a Si dangling bond (backed by three O) near the interface of SiO2 on Si0.75Ge0.25(001) strained to Si, 3.6 Å into the amorphous SiO2 from interface 2, total charge 0, reaction: Si-H + HCl → Si-Cl + H2 by DFT-r2SCAN (remark: one path at one site in one model; not checked against measurements) => initial-state energy EIS referenced to the isolated neutral passivated dangling bond and HCl(g) -0.07 eV, saddle-point energy measured from the neutral passivated site and a gas-phase HCl molecule at infinite separation 1.49 eV, E_final − [E(isolated neutral passivated site) + E(HCl, gas)] -0.58 eV, ΔE(∞), reactants and products each at infinite separation -0.87 eV
trivalent Si center back-bonded to two Si atoms and one O atom near the interface of Si(001)/SiO₂/HfO₂, 0.6 Å into the Si from interface 1, the upper (001) face of Si against SiO2, total charge 0, reaction: Si-H + HCl → Si-Cl + H2 by DFT-HSE06 (remark: one path at one site in one model; not checked against measurements) => initial-state energy EIS referenced to the isolated neutral passivated dangling bond and HCl(g) -0.49 eV, saddle-point energy measured from the neutral passivated site and a gas-phase HCl molecule at infinite separation 2.10 eV, ΔE(∞), reactants and products each at infinite separation -0.27 eV
a Si dangling bond (backed by two O and one Si) near the interface of SiO2 on Si(001) (model 2), 0.9 Å into the amorphous SiO2 from interface 1, total charge 0, reaction: Si-H + HCl → Si-Cl + H2 by DFT-HSE06 (remark: one path at one site in one model; not checked against measurements) => initial-state energy EIS referenced to the isolated neutral passivated dangling bond and HCl(g) 0.11 eV, saddle-point energy measured from the neutral passivated site and a gas-phase HCl molecule at infinite separation 1.65 eV, E_final − [E(isolated neutral passivated site) + E(HCl, gas)] 0.22 eV, ΔE(∞), reactants and products each at infinite separation -0.54 eV